r²SCAN predicts that FeHfMo (Imma) has a computed electronic band gap of 0.00 eV.

HSE06 gives I$_6$LaLi$_3$ (C2) a computed electronic band gap of 4.05 eV.

HSE06 gives Mg$_3$MnTe$_4$ (Pmn2$_1$) a computed electronic band gap of 3.28 eV.

HSE06 predicts that IMnSe (Pmmn) has a computed electronic band gap of 0.00 eV.

HSE06 gives GaHTe (Cm) a computed electronic band gap of 1.99 eV.

HSE06 gives RbScCr2O8 (C2/m) a computed electronic band gap of 3.80 eV.

HSE06 predicts that 2H-AgNiO$_2$ (P6$_3$/mmc) has a computed electronic band gap of 0.00 eV.

HSE06 gives Fe$_4$La$_2$O$_{11}$Ra$_2$ (Cmmm) a computed electronic band gap of 3.31 eV.

HSE06 predicts that AuInS$_2$ (I$\bar{4}$2m) has a computed electronic band gap of 2.84 eV.

HSE06 predicts that BiHf$_2$Rh$_2$Sb (Pm) has a computed electronic band gap of 1.35 eV.

r²SCAN predicts that LaPPt (P$\bar{6}$m2) has a computed electronic band gap of 0.00 eV.

r²SCAN gives La2Pt5Ge (Cm) a computed electronic band gap of 0.00 eV.